DFT results

* AgSb2Te4 [#166], two-dimensional structure, 1 layer: MACE-MPA-0 (machine-learned potential) (remark: doubtful: it includes the strain energy of another functional's geometry) formation energy from the elements -0.11 eV/atom
* NbMoHf2O8 [#21]: LAK (remark: doubtful: it includes the strain energy of another functional's geometry) formation energy from the elements -3.19 eV/atom
* ordered W0.2Mo0.8Rh [#123], hafnium on the molybdenum site (Hf_Mo) (site 2 of 2), 12.5% Hf: DFT (PBEsol) density of states N(E) averaged over approximately E_F ± 0.4 eV 0.687 states/eV per atom
* Ti5TaAl2C4 [#164], neutral tantalum vacancy (V_Ta), 48-atom cell: HSE06 hybrid DFT density of states N(E) averaged over approximately E_F ± 0.4 eV 0.206 states/eV per atom
* ScPt2Si (110) [#63], 10.3 Å film: DFT (PBEsol) E_vac − E_F 5.02 eV
* Cu2FeSiSe4 [#42]: PBEsol+DMFT largest long-lived d-shell local moment in the paramagnetic state 3.771 μB, largest instantaneous d-shell magnetic moment 3.816 μB
* PtPd4Ni4 [#139], iron on the nickel site (Fe_Ni), 1 in 12: r2SCAN meta-GGA density of states N(E) averaged over approximately E_F ± 0.4 eV 0.946 states/eV per atom, spin polarization near E_F -69.35 %, total magnetic moment per cell 18.55 μB, maximum atom-resolved spin moment 3.466 μB
* ordered GaP0.6As0.4 (100) [#5], 17.5 Å film: r2SCAN meta-GGA valence band maximum below the vacuum level 4.96 eV
* La2PuB6C3 [#166]: PBEsol+SOC (remark: not the ground state) density of states N(E) averaged over approximately E_F ± 0.4 eV 0.560 states/eV per atom, maximum atom-resolved spin moment 4.436 μB, magnitude of the largest atomic orbital magnetic moment 2.413 μB, excess enthalpy over a mechanical mixture of R-3m PuB2C and R-3m LaB2C 70.40 meV atom⁻¹
* La2SeF2Cl2 [R-3m], sheet, 1 layer: MS-PBEl CBM effective mass 0.83 m₀
* MgHf4In5 [#123]: DFT (PBEsol) cell volume per atom 21.0 Å³ per atom
* CaRhPtGa2 [#129]: HSE06 hybrid DFT (remark: doubtful: it includes the strain energy of another functional's geometry) formation energy from the elements -0.95 eV/atom
* Al5NAs4 [#8], neutral aluminum vacancy (V_Al) (site 5 of 5), 50-atom cell, from the pure elements: PET-OMAD-S (machine-learned potential) formation enthalpy 2.20 eV
* shcherbinaite (divanadium pentoxide), (100) facet, 5.3 Å film: DFT-LDA (remark: doubtful: it includes the strain energy of another functional's geometry) E_surf 0.50 J m-2
* CaPtAl (100) [#129], 8.4 Å film: HSE06 hybrid DFT (remark: doubtful: it includes the strain energy of another functional's geometry) E_surf 1.03 J m-2
* TaAlCoCu3 [#160]: RPA@r2SCAN formation energy from the elements -0.02 eV/atom